According to DFT (PBEsol), a (010)-oriented M-dysprosium niobate surface (t_film = 10.9 Å) has a surface energy of 1.3 J/m².